Heusler ScPd2Al (100) surface, terminated by half a layer of Pd over ScAl; r2SCAN meta-GGA; average surface stress (fxx + fyy)/2 (positive in tension) 1.8 N/m
BaAg6F12 (R-3m), (10-11) surface, ending in half a plane of BaF2 over F; r2SCAN meta-GGA; average surface stress (fxx + fyy)/2 (positive in tension) 0.8 N/m
LaOs2Si2 (103) surface (No. 139), terminated by Os over Si; r2SCAN meta-GGA; average surface stress (fxx + fyy)/2 (positive in tension) 0.8 N/m
Sc3Se4 (110) surface (No. 65), terminated by half a layer of Sc over 2 Se; r2SCAN meta-GGA; average surface stress (fxx + fyy)/2 (positive in tension) -0.6 N/m
TmRh3C (111) surface (No. 221), terminated by half a layer of C over TmRh3; r2SCAN meta-GGA; average surface stress (fxx + fyy)/2 (positive in tension) 1.9 N/m
Al2Ti7O15 (001) surface (No. 12), terminated by half a layer of O over 2 O; r2SCAN meta-GGA; average surface stress (fxx + fyy)/2 (positive in tension) 0.4 N/m
Bi4InS7 (010) surface (No. 8), terminated by Bi4InS7 over Bi4InS7; r2SCAN+rVV10; average surface stress (fxx + fyy)/2 (positive in tension) 0.8 N/m
SrZrN2 (10-17) surface (No. 166), terminated by half a layer of Sr over N; r2SCAN meta-GGA; average surface stress (fxx + fyy)/2 (positive in tension) 1.0 N/m
Mn3Sn2Ge (10-10) surface (No. 191), terminated by half a layer of MnGe over Sn; r2SCAN meta-GGA; average surface stress (fxx + fyy)/2 (positive in tension) 0.6 N/m
D03 Fe3Ga (110) surface (No. 225), terminated by Fe3Ga over Fe3Ga; r2SCAN meta-GGA; average surface stress (fxx + fyy)/2 (positive in tension) 2.0 N/m
Ge2O3F2 (P-1), (110) surface, ending in O over F (out of GeF), half a plane of F, Ge (out of GeF), Ge, O and O; r2SCAN meta-GGA; average surface stress (fxx + fyy)/2 (positive in tension) -1.6 N/m
YCo2B2 (101) surface (No. 139), terminated by B over Co; r2SCAN meta-GGA; average surface stress (fxx + fyy)/2 (positive in tension) 1.1 N/m
Fe3Ni2 (011) surface (No. 71), terminated by half a layer of Fe over Fe and Ni; r2SCAN meta-GGA; average surface stress (fxx + fyy)/2 (positive in tension) 1.9 N/m
BaSr2FeO5 (013) surface (No. 71), terminated by half a layer of FeO over O; r2SCAN meta-GGA; average surface stress (fxx + fyy)/2 (positive in tension) -0.8 N/m
Ca2FeGaO5 (Pnma), (100) surface, ending in 2 O over O; r2SCAN+U; average surface stress (fxx + fyy)/2 (positive in tension) -1.8 N/m
delta-Ni2Al3 (01-11) surface, terminated by Al over Ni; r2SCAN meta-GGA; average surface stress (fxx + fyy)/2 (positive in tension) 1.0 N/m
Sc4CSb2 (103) surface (No. 139), terminated by half a layer of Sc over Sc and Sb; r2SCAN meta-GGA; average surface stress (fxx + fyy)/2 (positive in tension) 0.1 N/m
PrSiP3 (100) surface (No. 33), terminated by 2 P over Si; r2SCAN meta-GGA (remark: 4f levels left out); average surface stress (fxx + fyy)/2 (positive in tension) 0.9 N/m
PrCoGa (101) surface (No. 62), terminated by Pr over Ga; r2SCAN meta-GGA; average surface stress (fxx + fyy)/2 (positive in tension) 1.9 N/m
Ba2SmReO6 (111) surface (No. 225), terminated by half a layer of Sm over Ba; r2SCAN meta-GGA; average surface stress (fxx + fyy)/2 (positive in tension) 1.3 N/m
Nb3Au (100) surface (No. 223), terminated by half a layer of Nb over Nb2Au; r2SCAN meta-GGA; average surface stress (fxx + fyy)/2 (positive in tension) 2.5 N/m
Cs3AsSe4 (001) surface (No. 62), terminated by Se over 2 Cs; r2SCAN+rVV10; average surface stress (fxx + fyy)/2 (positive in tension) 0.2 N/m
PuPd2Si2 (103) surface (No. 139), terminated by Pd over Si; r2SCAN meta-GGA; average surface stress (fxx + fyy)/2 (positive in tension) 0.8 N/m
FePt2Zn (100) surface (No. 123), terminated by half a layer of FeZn over 2 Pt; r2SCAN meta-GGA; average surface stress (fxx + fyy)/2 (positive in tension) 1.6 N/m